Computed values

1. Hg5Se4Te (space group I-4m2): PET-MAD-S 1.6 (machine-learned potential) E_f -0.2 eV atom⁻¹